DFT results

GFN1-xTB (tight binding) predicts that beta-Ga2O3 (C2/m) (+1% biaxial strain in the (001) plane) has a strain-induced change in total energy of 1.793 meV atom⁻¹ and a mean in-plane stress (negative in compression) of 2.478 GPa.
PET-OMat-S (machine-learned potential) predicts that Mg3ZnO4 (Imm2) (at 12 GPa) has an atomic volume of 11 Å³ per atom.
PBEsol predicts that BeO (No. 87) has a heat of formation of -2.7 eV per atom. In experiments on BeO (bromellite, P63mc), the formation enthalpy is -145.7 kcal/mol.
WC gives Heusler InPd2Mn (+1.5% biaxial strain in the (001) plane, other dimensions held) a magnetic moment of 1.1 μ_B/atom.
PBEsol gives Mg7S3Te4 (No. 44) (remark: without LO-TO splitting) a maximum zone-center phonon frequency (no LO-TO splitting) of 355 cm⁻¹.
r2SCAN predicts that Ca2AsF (Pmmn) has a me* of 0.32 mₑ.
OFR2 gives SnTi3 (No. 223) an atomic volume of 18 Å³ per atom.
HSE06 gives CuGe2P3 (Imm2) (on the lattice of CuSi2P3) (remark: doubtful) a computed band-gap energy of 0.5 eV. Measurements on unstrained CuGe2P3 (phase not stated) find a band gap of 0.9 eV (298 K).
r2SCAN+rVV10 gives Sn3As2P (No. 12) an avg. distance from P to its 3 NNs of 2.558 Å and an avg. distance from As to its 3 NNs of 2.650 Å.
PBEsol+D3 predicts that SiBr3 (R-3) (at 4 GPa) has a computed band-gap energy of 3.8 eV.
r2SCAN gives GaB5P6 (No. 157) a me* of 0.30 mₑ.
LDA gives AlRh3 (No. 221) a heat of formation of -0.4 eV per atom.
PET-MAD-S 1.6+D3(BJ) (machine-learned potential) gives HfZrSnS6 (Cm) (+1% biaxial strain in the (001) plane) an atomic volume of 23 Å³ per atom.
optPBE-vdW predicts that ordered Mg0.25Cd0.25Zn0.5Te0.25S0.75 (No. 8) has a me* of 0.15 mₑ.
HSE06 predicts that Ba2Sr2P2O (I4/mmm) (+2% biaxial strain in the (001) plane) has a lowest optical phonon frequency at Γ (imaginary shown as negative) of 44.90 cm⁻¹.
rVV10 gives AlAsSnSe (P3m1) a lowest optical phonon frequency at Γ (imaginary shown as negative) of 51.90 cm⁻¹.